crystal, case, functional, remark, photon energy at which the O K-edge absorption cross section first reaches 0.25 Mb [eV], O K-edge XAS centroid (528–548 eV) [eV], O K-edge XANES peak energy (peak 1 of 2) [eV], "E_peak (O K-edge XAS, 2nd of 2 peaks) [eV]"
amorphous form of In2O3, "O atom (neighbours In at 2.10 Å (which has 5 O), In at 2.16 Å (6 O), In at 2.19 Å (6 O)), defect-free, quenched sample 2, rearranged to a lower form, 1 eV broadening, energy scale calibrated to ZnO's measured peak", r²SCAN with half a core hole, such values missed their lab check; a learned potential made the glass, 530.61, 538.17, 533.1, 536.8